Formula	Symmetry	Case	Theory	Ionization potential [eV]
IrPTe(010) surface	Pca21, No. 29	film 18.2 angstroms in thickness	DFT (r2SCAN)	5.15